Computed values

We ran ωB97M-V//ωB97X-D3(BJ) on the gas-phase dissociation HCOOMe⁻ (in loosely held pieces) → CH2OCHO⁻ + H (parent molecule: methyl formate) (remark: not checked against measurements; the ion is at best metastable) and found that its fragmentation energy at 0 K is 3.20 eV. We ran r2SCAN on r2SCAN+rVV10 geometries on the reaction Si-O + NH3 → Si-NH2 + H-O of one molecule with one Si-O bond in amorphous Al2SiO5 (at the bond with the lowest transition state found) (remark: barely checked against measurements; a learned potential made the glass; probably about 0.2 eV too low, to judge by coupled cluster on molecules; the search is unsure in glasses with a metal; the attacked bond doesn't fully break; includes the molecule's move from another atom, where it may react more easily) and found that its activation energy E<sub>a</sub> from the lowest-energy pre-reaction state at the bond is 1.22 eV. We ran r2SCAN+rVV10 on the reaction Si-Si + H2O → Si-OH + H-Si of one molecule with one Si-Si bond in silicon-rich hydrogenated amorphous silicon nitride (SiN:H) with 13% H (modelled as Si52N56H16) (at one 2.58 Å bond picked as typical, with the attacked Si bonded to 3 N and 1 Si, and the leaving Si to 3 N and 1 Si at angles of 100°, 117° and 123° to the bond) (remark: barely checked against measurements; the glass is a bond-switching model; other bonds change too; probably about 0.2 eV too low, to judge by coupled cluster on molecules; the highest of 2 saddles) and found that its E(TS) − E(free molecule) − E(empty glass) is 1.61 eV and its activation energy E<sub>a</sub> from the lowest-energy pre-reaction state at the bond is 1.42 eV. We ran hybrid DFT (HSE06) on the Σ33 (441)[1-10] symmetric tilt grain boundary in rock-salt MgO (remark: not checked against measurements) and found that its excess energy of the grain boundary per unit area is 2.216 J m⁻². When wurtzite-type AlN with yttrium substituted on 16.7% of the cation sites ((0001) thin film, +2% epitaxial strain, one Al<sub>40</sub>Y<sub>8</sub>N<sub>48</sub> SQS supercell, lowest unconstrained path found for ferroelectric switching of 48 f.u.) is calculated with r2SCAN+rVV10, the transition-state volume per cation is 23.56 Å^3, the axial ratio c/a at the transition state is 1.530 and the computed bandgap (at the transition state) is 3.44 eV. When the reaction 1/2 F2(g) → F(surface) on single-layer MoS<sub>2</sub> with 5.7 adsorbed F atoms per nm² (1.40 nm² slab cell) is calculated with rev-vdW-DF2//r2SCAN+rVV10 (remark: not checked against measurements; a rebuilt layer, which a real surface needn't reach; its electronic state is in doubt), the coverage-averaged reaction energy, 0 → this coverage is -1.79 eV and the average ΔE of reaction over the coverage range from 2.9 per nm² to the present coverage is -2.31 eV. When an ordered monolayer of the carboxylic acid C3H6O2 (R-COOH → RCOO* + H*, R = ethyl, H* on a surface anion) on pristine (001) facet of monoclinic-phase HfO<sub>2</sub> (coverage 2.53 molecules nm⁻², 2 per surface cell) is calculated with BEEF-vdW on rev-vdW-DF2 geometries (remark: this kind of calculation missed its lab check; such changes were mostly too negative; includes a rearrangement of the surface), the work function shift relative to the uncoated surface, from the vacuum potential step in the absence of band bending is -1.69 eV. When 3C-SiC (F-43m) with Bi on 1.56% of the Si sites (7.6×10²⁰ cm⁻³) (periodic array of neutral dopants, at the undoped r2SCAN lattice, no spin-orbit coupling) is calculated with HSE06 on r2SCAN geometries (remark: this method missed its lab check), the computed carrier-induced bandgap shift at matched electron density (undoped host, uniform neutralising background) is -0.034 eV, the conductivity effective mass of the undoped host with an equal electron concentration in jellium is 0.332 m_e and the unscreened plasma energy E<sub>p</sub> of the undoped host with an equal conduction-electron density on a uniform positive background is 1.77 eV. We ran rev-vdW-DF2 on Hacac adsorbed on Ru(10-15) (Hacac: acetylacetone (enol)) (remark: this method missed its lab check) and found that its chemisorption or physisorption energy (negative if bound) is -2.41 eV and its ΔE<sub>f</sub> (vs. CH<sub>4</sub>(g), H<sub>2</sub>O(g), H<sub>2</sub>(g)) is 2.89 eV. We ran CCSD(T)//ωB97X-D3(BJ) on the gas-phase dissociative ionization e⁻ + MgCl(NHMe) → MgCl + NHMe⁺ (rearranged) + 2 e⁻ (remark: not checked against measurements) and found that its E<sub>th</sub> (thermochemical, 0 K) is 9.16 eV. When an O atom (bonded to 2 In, 1 Ga and 1 Zn; 3.07 Å from the defect) at an O vacancy holding one H (charge -1; as H on metal; the missing O was bonded to 2 In, 1 Ga and 1 Zn; nearest metals In at 1.3 Å, In at 2.1 Å, Ga at 2.3 Å, Zn at 2.7 Å and Ga at 3.4 Å) in non-crystalline InGaZnO<sub>4</sub> formed by cooling at 3 kelvin per picosecond is calculated with DFT (r2SCAN) (remark: such values missed their lab check; a learned potential made the glass; metals trap two of the electrons, and in HSE06 such forms are almost never as stable as charge +1), the electric quadrupole coupling constant C_Q of the O-17 nucleus is -2.94 MHz and the EFG asymmetry parameter η is 0.84. We ran ωB97M-V//ωB97X-D3(BJ) on the gas-phase dissociation P2⁻ → P⁻ + P (parent molecule: diphosphorus) (remark: not checked against measurements) and found that its fragmentation energy at 0 K is 4.86 eV. We ran DFT (PBEsol) on a 4-atom Mo cluster on bare TiN(111), ending in Ti (lowest form found, unreacted with the surface) (remark: the same calculation in r2SCAN+rVV10 missed its lab check; includes a change of the slab's own moment; the program warned about an electronic state; the slab's magnetism may be an artefact) and found that its binding energy per atom relative to isolated adatoms (positive = bound) is 1.01 eV and its detachment energy of one atom to an isolated adatom is 1.51 eV. We ran ωB97M-V/SMD//B3LYP-D4 with 12 explicit outer waters on H⁺ release from [ScCl(H<sub>2</sub>O)<sub>7</sub>]²⁺ yielding [ScCl(OH)(H<sub>2</sub>O)<sub>4</sub>]⁺ + 2 H<sub>2</sub>O in water (remark: this method missed its lab check; the method's mean absolute error on like measurements is 1.6 log units) and found that its acid dissociation exponent at 25 °C is 2.3 and its Δ<sub>r</sub>G° at 25 °C is 13.4 kJ/mol. When the transition state in the aqueous cleavage of the Sn-O bond of Sn(OH)3-OZn(OH)(H2O)2 (a cluster model of an oxide of In, Ga, Zn or Sn, such as IGZO or ITO) by OH⁻ (3 further explicit waters, etchant at 1 mol/L, hydrolysis; at this point: Sn-O breaks) is calculated with ωB97M-V/SMD//B3LYP-D4, the Sn(central)–O(leaving) Wiberg index is 0.07, the IAO-derived charge of the tin center is 1.93 e and the intrinsic atomic orbital (IAO) charge of the departing oxygen is -1.11 e. When the reaction SiH2Cl2* → SiHCl2* + H* on Mo(321) is calculated with r2SCAN+rVV10//rev-vdW-DF2 (remark: not checked against measurements), the energy of reaction with all species adsorbed separately is -3.07 eV. We ran HSE06-D3(BJ)//r2SCAN+rVV10 on the reaction O-H* + HfCpCl3 → O-Hf(C5H5)Cl2* + HCl (HfCpCl3 = trichloro(cyclopentadienyl)hafnium) on amorphous MoO<sub>3</sub> slab with a surface OH density of 4.1 per nm², modeling the native oxide on molybdenum (in-plane cell area 1.46 nm²) (remark: r2SCAN+rVV10 missed its lab check on barriers; one patch of a glass that a learned potential made) and found that its surface reaction barrier starting from the adsorbed state is 0.48 eV and its transition-state energy referenced to the reactants at infinite separation is -0.40 eV. When the reaction O-H* + MoO2(acac)2 → O-MoO2(acac)* + Hacac (MoO2(acac)2 = bis(acetylacetonato)dioxomolybdenum) on β-Si3N4(0001) with 6.0 OH and 6.0 NH per nm² (1.50 nm² cell, gas at 10 Pa) is calculated with transition-state theory on optB88-vdW//r2SCAN+rVV10 (remark: r2SCAN+rVV10 missed its lab check on sticking probabilities; the slab has a lower form), the lg(r<sub>net</sub> / s⁻¹) per site, competing pathways excluded, T = 150 °C is 4.1, the lg(r<sub>net</sub> / s⁻¹) per site, competing pathways excluded, T = 250 °C is 4.1, the lg(r<sub>net</sub> / s⁻¹) per site, competing pathways excluded, T = 350 °C is 3.6 and the lg(r<sub>net</sub> / s⁻¹) per site, competing pathways excluded, T = 450 °C is 2.8. When a Hf atom (in BCl3HHfO2; bonded to 2 O and 3 Cl, and to O of the surface) of the adsorbed product of the step B-O-H* + HfCl4 → B-O-HfCl3* + HCl (earlier: BCl3 binds at O-H and loses Cl as HCl, then H2O replaces the grafted group's Cl with OH, releasing HCl (twice)) on (101) face of alpha-cristobalite SiO<sub>2</sub> carrying 4.9 hydroxyls per square nanometre as single silanols (θ = 0.61 nm⁻²) is calculated with HSE06 ΔSCF on r2SCAN+rVV10 geometries (remark: its lab check passed, but had no case like this; its calibration, in a metal, may not carry over; the product may have lower forms; less sure for a transition metal in a compound), the hafnium 4f7/2 ionisation energy referred to the adsorbate-free surface's vacuum level after calibration against a single measured line is 22.99 eV. When a (10-10)-cut slab of B4 (wurtzite, P63mc) GaN with 8 cationic layers and vacuum on both sides (uncovered surfaces) is calculated with one-shot HSE06 on r2SCAN+rVV10 orbitals and geometries (remark: not checked against measurements; the k-mesh can miss a band edge), the average bulk-based EA of the two surfaces is 3.44 eV. When one molybdenum atom on free-standing graphene with a six-atom hole (one ring) whose 6 rim atoms each carry one fluorine atom (at the site where it adsorbs) is calculated with r2SCAN+rVV10, the q<sub>Bader</sub>(Mo) is 0.76 e, the Hirshfeld atomic spin moment, Mo is 3.83 μ_B, the spin moment of the whole cell (N↑ − N↓) is 4 μ_B and the minimum Mo–C separation is 2.05 Å. When the band of the O-H stretch of OH bonded to two Al and Hf (one mode per cell) at the reacting site after the step O-H* + Hf(OMe)4 → O-Hf(OMe)3* + MeOH on hydroxylated α-Al<sub>2</sub>O<sub>3</sub>(0001) with a bridging OH density of 15.3 nm⁻² (1.4 nm² per periodic cell) is calculated with rev-vdW-DF2 (remark: not checked against measurements; the product may have lower forms), the per-cell infrared absorption intensity for light polarized normal to the surface is 2.0 km/mol. We ran HISS on a Se vacancy with added N near the interface of amorphous HfO2 on monolayer WSe2 (d = 1.6 Å from interface 1 into ML WSe<sub>2</sub>) (remark: one site in one model; the same calculation in HSE06 missed its lab check) and found that its CTL (0/-1) referenced to the VBM of single-layer WSe<sub>2</sub> is 0.28 eV. When the reaction NbBr<sub>5</sub>* + H* → NbBr<sub>4</sub>* + HBr* on Si-terminated NbSi<sub>2</sub>(10-12) is calculated with r2SCAN+rVV10//rev-vdW-DF2 (remark: this method puts whole depositions too far uphill), the energy of reaction with all species adsorbed separately is 0.86 eV.